- NH2NH adsorbed on the (111) face of rhodium with an existing adlayer of 1.9 acac/nm², 1.57 nm² cell, acac: acetylacetonate: rev-vdW-DF2 shortest bond from adsorbate N to surface Rh 2.05 Å, longest N-H bond length within the adsorbate 1.05 Å, N-N bond length within the adsorbate 1.44 Å